{"formula": "gas-phase dissociative electron attachment e⁻ + SiF(NMe2)2 → Si(NMe2)2 + F⁻", "xc": "ωB97M-V//ωB97X-D3(BJ)", "remark": "not checked against measurements", "0 K thermochemical threshold energy [eV]": 1.20}
{"formula": "gas-phase dissociative electron attachment e⁻ + P2 → P⁻ + P", "case": "parent molecule: diphosphorus", "xc": "ωB97M-V//ωB97X-D3(BJ)", "remark": "not checked against measurements", "0 K thermochemical threshold energy [eV]": 4.32}